- InP(110) surface carrying 5.4 adsorbed bromine atoms per nm², with no adsorbates beforehand, removal of one surface atom as InBr3(g), in-plane supercell area: 1.47 nm2: rev-vdW-DF2//r2SCAN+rVV10 (remark: not checked against measurements; a rebuilt layer, which a real surface needn't reach; an upper bound) energy required for removal at the least strongly held site found, any ligands being taken from the surface 2.75 eV
- otherwise H-terminated Si(001)-2×1, band of the rock of GeH2 bonded to two Ge (mixed with the rock of GeH3 bonded to Ge; one mode per cell) at the reacting site after the step Ge2H6(g) → Ge2H5* + H* (at the two atoms of one dimer (bare Ge and bare Ge)), slab model with a cell area of 2.4 nm²: PBEsol (remark: not checked against measurements; the product may have lower forms; rough, from few k-points) per-cell infrared absorption intensity summed over x and y in the surface plane 4.7 km/mol